First-principles data

Within r2SCAN, Gd2GeO5 (C2/c) is found to have a formation energy relative to the convex hull of 0.0 meV atom⁻¹, an E_coh per atom of 6.36 eV/atom and a density of 6.63 g cm⁻³. Experiment gives Gd2GeO5 (P21/c) a density of 7.07 g/cm³.
Holes in Hg3BeS4 (I-42m) was studied in HSE06 + SOC, where its Seebeck coefficient S at T = 900 K and doping concentration 1e+18 cm⁻³ equals 745 uV/K, its Seebeck coefficient S at T = 900 K and doping concentration 1e+19 cm⁻³ equals 548 uV/K, its Seebeck coefficient S at T = 900 K and doping concentration 1e+20 cm⁻³ equals 352 uV/K and its Seebeck coefficient S at T = 900 K and doping concentration 1e+21 cm⁻³ equals 174 uV/K.
Y2ScN3 (P-3m1) was studied in HSE06 + SOC, where its intrinsic electrical conductivity divided by the relaxation time at 600 K equals 0.00056 ×10¹⁸ per Ω m s and its intrinsic electrical conductivity divided by the relaxation time at 900 K equals 0.026 ×10¹⁸ per Ω m s.
Ho2O2S (P-3m1) was studied in r2SCAN, where its r.m.s. amplitude of thermal vibration of Ho along the c-axis at T = 298 K equals 0.062 angstrom, its rms thermal displacement of Ho atoms normal to the c axis at 298 K equals 0.061 angstrom, its r.m.s. amplitude of thermal vibration of O along the c-axis at T = 298 K equals 0.070 angstrom, its rms thermal displacement of O atoms normal to the c axis at 298 K equals 0.073 angstrom, its r.m.s. amplitude of thermal vibration of S along the c-axis at T = 298 K equals 0.068 angstrom and its rms thermal displacement of S atoms normal to the c axis at 298 K equals 0.074 angstrom.
Within r2SCAN+U+rVV10, Cs6Fe2O5 (C2/m) is found to have a formation energy relative to the convex hull of 0.0 meV atom⁻¹ and a density of 5.04 g cm⁻³.
ferroelectric NaNO2 was studied in r2SCAN, where its isochoric specific heat capacity (298 K) equals 1.07 kJ/(kg K).
C12H6N2O4Pb (Pmn2_1) was studied in r2SCAN and r2SCAN+rVV10 (remark: signs depend on the cell's orientation), where its clamped-ion electro-optic coefficient r33 equals -1.42 pm/V, its clamped-ion electro-optic coefficient r23 equals 0.81 pm/V, its clamped-ion electro-optic coefficient r42 equals 0.66 pm/V, its clamped-ion electro-optic coefficient r13 equals 0.36 pm/V and its clamped-ion electro-optic coefficient r51 equals 0.55 pm/V.
Free carriers (electrons) in Sn(NH2)2F2 (C2/m) was studied in HSE06 + SOC, where its Seebeck coefficient S at T = 900 K and doping concentration 1e+18 cm⁻³ equals -528 uV/K, its Seebeck coefficient S at T = 900 K and doping concentration 1e+19 cm⁻³ equals -332 uV/K and its Seebeck coefficient S at T = 900 K and doping concentration 1e+20 cm⁻³ equals -151 uV/K.